## the gas-phase dissociative ionization e⁻ + TiMeF → TiF⁺ + CH3 + 2 e⁻
CCSD(T)//ωB97X-D3(BJ) results
remark: not checked against measurements
thermodynamic threshold (T = 0 K): 9.77 eV